Simulation summary

(112̄0)-oriented CrLiSe₂ surface (R3̄m), 7.3 Å film / r²SCAN / maximum site-projected spin moment 3.106 μ_B
BaCaMnTe3 (Cmcm) / AK13 (remark: not the ground state) / maximum site-projected spin moment 4.435 μ_B
NiO₂Rb₃, (100)-oriented slab, about 9 Å thick, with Na for the outermost Rb / HISS / maximum site-projected spin moment 0.968 μ_B
La₂N₃OTa (Immm), neutral Ta vacancy (V_Ta), 35-atom cell / r²SCAN / maximum site-projected spin moment 0.703 μ_B
(101)-oriented Cr₂La₃N₆ surface (I4/mmm), 3.7 Å film / PBEsol+SOC (remark: doubtful) / maximum site-projected spin moment 1.375 μ_B
Ba₂IrO₆Sr (C2/m) / PBEsol+SOC / maximum site-projected spin moment 1.109 μ_B / largest absolute orbital contribution to an atom's magnetic moment 0.117 μ_B
(0001)-oriented CmCl₃ surface (P6₃/m), 4.1 Å film / r²SCAN / maximum site-projected spin moment 6.707 μ_B
Cl₂MoO₂, H on the O site (H_O) (site 2 of 2) in a sheet, 1 in 8 / HSEsol (remark: doubtful: the result may have an error that comes from the set-up or the analysis) / maximum site-projected spin moment 0.435 μ_B